Simulation summary

Crystal & Symmetry & System & Functional & Remark & Result \\
\hline
C-type yttrium(III) oxide & - & substitutional K impurity at the Y site (K_{Y}), 8a (0, 0, 0) & DD-RSH-CAM & further charges may be stable & PL FWHM (300 K, electron capture, initial charge -1) 0.70 eV \\
Bi3SbTe6 & R-3m, rhombohedral & - & r²SCAN+rVV10 & - & distance to the convex hull 0.0 meV per atom; cohesion energy 2.78 eV/atom; ρ_calc 7.29 g/cm³; formation energy per atom including spin-orbit coupling -0.176 eV/atom \\
Mn2Er2O7(211) surface & Fd-3m, cubic & terminated by a half-occupied layer of ErMn over 2 O & r²SCAN+U & 4f levels left out & occupied surface-state energy relative to the VBM 0.87 eV; average surface stress (fxx + fyy)/2 (positive in tension) -0.5 N/m \\
Be2PN3 & Cmc21, orthorhombic & N self-interstitial (N_{i}), growth conditions giving the lowest defect formation energy & r²SCAN with HSE06 band edges & - & formation energy (charge +4, Fermi level at VBM) 3.71 eV; formation energy (charge +3, Fermi level at VBM) 3.82 eV; formation energy (charge +2, Fermi level at VBM) 3.69 eV; formation energy (charge +1, Fermi level at VBM) 5.39 eV; formation energy (charge 0, Fermi level at VBM) 7.12 eV; formation energy (charge -1, Fermi level at VBM) 9.77 eV \\